{"compound": "CuAl2", "space_group": "I4/mcm", "system": "Ni on Cu's site", "method": "LAK + defect scattering theory", "remark": "not checked against measurements", "residual resistivity in the dilute limit (averaged over directions) [μΩ cm per at.%]": 0.724}
{"compound": "methylated amorphous SiO2 (a model of SiOCH), with 2.8 Si-CH3 and 1.4 OH per nm²", "system": "reaction Ru(dmbd)(CO)3 → Ru(dmbd)(CO)2* + CO (Ru(dmbd)(CO)3 = tricarbonyl(2,3-dimethylbutadiene)ruthenium) at a full inhibitor layer of bis(dimethylamino)dimethylsilane (bound by SiMe2(NMe2)2 + H* → SiC4H12N* + C2H7N; 0.7 per nm²), 1.45 nm² cell, gas at 10 Pa", "method": "transition-state theory on optB88-vdW//r2SCAN+rVV10", "remark": "not checked against measurements; from a constrained structure, not a true saddle; one patch of a glass that a learned potential made; the constraint may raise the top; the slab may have a lower form; the true top may be higher; with estimated vibrations", "log10 of the rate constant of the reaction from the adsorbed state in s⁻¹ (250 °C)": -14.4}